DFT results

At the r2SCAN+rVV10 level, the reaction F* + H* → HF (ligand's removal by adsorbed hydrogen; following HF → F* + H*) on Ta(110) surface, no adsorbates or surface termination groups (surface cell area 1.23 nm²) (remark: not checked against measurements) shows a reaction energy ΔE$_{r}$ to the isolated products of 3.36 eV, a ΔE$_{rxn}$ (adsorbed products, before desorption) of 2.93 eV and a desorption energy of the gaseous product of 0.42 eV.